First-principles data

HSE06 gives the (10-10) surface of hexagonal CaIrSn [P-62m, no. 189] (18.6 Å film) a theoretical band gap of 0.0 eV.

MGGAC predicts that Y3Au2Zn [P4/mmm] has a mean density of states in a window of roughly ±0.2 eV centred on EF of 0.622 states/eV per atom.

HSE06 predicts that neutral Na on the Tl site in monoclinic Na2TlAs [P2_1/m, no. 11] (32-atom cell) has a theoretical largest gap near EF of 0.714 eV and a theoretical HOMO-LUMO gap of 0.714 eV.

rVV10 gives orthorhombic TaWS4 [Pmmn, no. 59] an E_f of -1.0 eV atom⁻¹.